Simulation summary

Crystal; System; Functional; Remark; Result
bare Mo(110); Cl atom (bonded to Si) of intact adsorbed SiH3Cl, coverage 0.89 per nm²; r2SCAN ΔSCF on r2SCAN+rVV10 geometries; "not checked against measurements; at best metastable, as a reacted form is lower"; "Cl 2p3/2 binding energy shift relative to Cl bonded to Si in gas-phase SiH3Cl (work function of the adsorbate-free surface added) -2.28 eV; Cl 2p3/2 BE shift, initial-state part (adsorbate-free surface WF added, reference: Cl bonded to Si in gas-phase SiH3Cl) 0.15 eV; Cl 2p3/2 BE shift due to final-state effects, referenced to Cl bound to Si in SiH3Cl vapor (WF of the adsorbate-free surface added to the BE) -2.43 eV"
bare monoclinic HfO2(-111); "Cl atom (in Cl3Si; bonded to Si, and to Hf of the surface) of the adsorbed product of the step SiCl4 → SiCl3* + Cl*, coverage 0.76 per nm²"; PBEsol ΔSCF on r2SCAN+rVV10 geometries; "not checked against measurements; the product may have lower forms"; Cl 2p3/2 binding energy shift relative to Cl bonded to Si in gas-phase SiCl4 -1.13 eV
clean Ge(100)-p(2×2) with buckled dimers; "Cl atom (bonded to Ta; Cl-Ta 2.33 Å; one of 3 alike) of intact adsorbed TaCl5, adsorbed at a surface density of 0.78 × 10¹⁴ per cm²"; r2SCAN ΔSCF on r2SCAN+rVV10 geometries; "not checked against measurements; less sure, as electrons probably drifted into a level that the hole pulls down"; "Cl 2p3/2 binding energy shift with respect to the mean Cl bonded to Ta in the free TaCl5 molecule (5 atoms) -2.18 eV; chlorine 2p3/2 shift, final-state (screening) part, relative to Cl bonded to Ta in gaseous TaCl5, averaged over 5 such atoms -1.84 eV"
amorphous Al2O3 with 7.2 OH per nm²; "Cl atom (in Cl5Si2; bonded to Si; one of 5 alike) of the adsorbed product of the step O-H* + Si2Cl6 → O-Si(SiCl3)Cl2* + HCl (SiCl3 = trichlorosilyl), coverage 0.90 per nm²"; HSE06 ΔSCF on r2SCAN+rVV10 geometries; "not checked against measurements; one small patch, and a learned potential made the glass; the surface is metastable, as it has a lower form; the product may have lower forms"; Cl 2p3/2 binding energy shift relative to Cl bonded to Si in gas-phase Si2Cl6 -1.17 eV
TiO2(101) (anatase, clean surface); Cl atom (bonded to Ti of the surface) of reacted SiCl4 (split into Cl3Si (on O and Ti) and Cl (on Ti)), adsorbed at a surface density of 0.86 × 10¹⁴ per cm²; r2SCAN ΔSCF on r2SCAN+rVV10 geometries; "not checked against measurements; other products may be lower"; "Cl 2p3/2 binding energy shift relative to Cl bonded to Si in gas-phase SiCl4 -3.56 eV; initial-state term of ΔEB(Cl 2p3/2) relative to Cl attached to Si in SiCl4 gas -1.53 eV; core-hole screening part of the Cl 2p3/2 CLS relative to Cl bonded to Si in an isolated SiCl4 molecule -2.03 eV"
bare Ta(110); "Cl atom (bonded to 3 Ta of the surface; one of 2 alike) of the adsorbed product of the step WCl4* → WCl3* + Cl* (earlier: WCl5 dissociates at its bond to Cl), coverage 0.81 per nm²"; PBEsol ΔSCF on r2SCAN+rVV10 geometries; "not checked against measurements; the product may have lower forms"; Cl 2p3/2 binding energy shift relative to Cl bonded to H in gas-phase HCl (work function of the adsorbate-free surface added) -2.77 eV
Ru(0001) with one hcp-bound O atom per four top-layer Ru atoms (2×2 periodicity); "Cl atom (bonded to 3 Ru of the surface; one of 2 alike) of reacted WCl6 (split into Cl4W (on O and Ru) and 2 × Cl (on Ru)), adsorbed at a surface density of 0.99 × 10¹⁴ per cm²"; PBEsol ΔSCF on r2SCAN+rVV10 geometries; "not checked against measurements; other products may be lower"; Cl 2p3/2 binding energy shift relative to Cl bonded to W in gas-phase WCl6 (work function of the adsorbate-free surface added) -1.86 eV
fluorinated wurtzite-phase ZnO(10-10) carrying 11.9 F/nm²; Cl atom (bonded to 2 Zn of the surface) of reacted ZrCl4 (split into Cl3F2Zr (with F2 from the slab, on O and Zn) and Cl (on Zn)), adsorbed at a surface density of 0.75 × 10¹⁴ per cm²; HSE06 ΔSCF on r2SCAN+rVV10 geometries; "not checked against measurements; the surface is metastable, as it has a lower form; other products may be lower"; Cl 2p3/2 binding energy shift relative to Cl bonded to Zr in gas-phase ZrCl4 -0.17 eV
bare W(110); "Cl atom (bonded to 3 W of the surface; one of 2 alike) of reacted WCl6 (split into Cl4W (on W) and 2 × Cl (on W)), coverage 0.88 per nm²"; PBEsol ΔSCF on r2SCAN+rVV10 geometries; "not checked against measurements; other products may be lower"; Cl 2p3/2 binding energy shift relative to Cl bonded to W in gas-phase WCl6 (work function of the adsorbate-free surface added) -1.15 eV
bare β-Si3N4(10-10); Cl atom (bonded to Si, and to Si of the surface) of intact adsorbed SiH2Cl2, coverage 0.76 per nm²; PBEsol ΔSCF on r2SCAN+rVV10 geometries; "not checked against measurements; at best metastable, as a reacted form is lower"; Cl 2p3/2 binding energy shift relative to Cl bonded to Si in gas-phase SiH2Cl2 0.23 eV
Si(100)-(2×1), with one H on each dimer atom; "Cl atom (bonded to Nb; Cl-Nb 2.26 Å) of intact adsorbed NbCl5, coverage 0.85 per nm²"; PBEsol ΔSCF on r2SCAN+rVV10 geometries; "not checked against measurements; less sure, as electrons probably drifted into a level that the hole pulls down"; Cl 2p3/2 binding energy shift with respect to the mean Cl bonded to Nb in the free NbCl5 molecule (5 atoms) -1.52 eV
clean β-Ga2O3(010) slab; Cl atom (bonded to Hf, and to 2 Ga of the surface) of intact adsorbed HfCl4, adsorbed at a surface density of 0.73 × 10¹⁴ per cm²; r2SCAN ΔSCF on r2SCAN+rVV10 geometries; "not checked against measurements; the surface is metastable, as it has a lower form; at best metastable, as a reacted form is lower; a bond of the surface opens"; "Cl 2p3/2 binding energy shift relative to Cl bonded to Hf in gas-phase HfCl4 -0.39 eV; initial-state term of ΔEB(Cl 2p3/2) relative to Cl attached to Hf in HfCl4 gas 1.09 eV; core-hole screening part of the Cl 2p3/2 CLS relative to Cl bonded to Hf in an isolated HfCl4 molecule -1.48 eV"
clean monoclinic ZrO2(-111) slab; "Cl atom (bonded to Al, and to Zr of the surface; one of 2 alike) of intact adsorbed AlCl3, adsorbed at a surface density of 0.75 × 10¹⁴ per cm²"; r2SCAN ΔSCF on r2SCAN+rVV10 geometries; "not checked against measurements; at best metastable, as a reacted form is lower"; "Cl 2p3/2 binding energy shift relative to Cl bonded to Al in gas-phase AlCl3 -2.08 eV; initial-state term of ΔEB(Cl 2p3/2) relative to Cl attached to Al in AlCl3 gas -0.64 eV; core-hole screening part of the Cl 2p3/2 CLS relative to Cl bonded to Al in an isolated AlCl3 molecule -1.44 eV"
GaN(0001) with 75% OH and 25% H2O on the top-layer Ga sites; "Cl atom (in Cl5Si2; bonded to Si; one of 5 alike) of the adsorbed product of the step O-H* + Si2Cl6 → O-Si(SiCl3)Cl2* + HCl (SiCl3 = trichlorosilyl), adsorbed at a surface density of 0.95 × 10¹⁴ per cm²"; PBEsol ΔSCF on r2SCAN+rVV10 geometries; "not checked against measurements; the slab has an unscreened polarization field; the surface is metastable, as it has a lower form; the product may have lower forms"; Cl 2p3/2 binding energy shift relative to Cl bonded to Si in gas-phase Si2Cl6 -1.78 eV
bare Cu(111); "Cl atom (in Cl2MoO; bonded to Mo, and to Cu of the surface; one of 2 alike) of the adsorbed product of the step MoO2Cl2 → MoOCl2* + O*, coverage 1.14 per nm²"; RPBE ΔSCF on r2SCAN+rVV10 geometries; "not checked against measurements; not fully relaxed in its magnetic state; the product may have lower forms"; Cl 2p3/2 binding energy shift relative to Cl bonded to Mo in gas-phase MoO2Cl2 (work function of the adsorbate-free surface added) -2.99 eV
clean (111) facet of bixbyite-structured In2O3; "Cl atom (in BCl2; bonded to B; one of 2 alike) of reacted BCl3 (split into BCl2 (on O) and Cl (on In)), adsorbed at a surface density of 0.56 × 10¹⁴ per cm²"; HSE06 ΔSCF on r2SCAN+rVV10 geometries; "not checked against measurements; other products may be lower"; Cl 2p3/2 binding energy shift relative to Cl bonded to B in gas-phase BCl3 -1.96 eV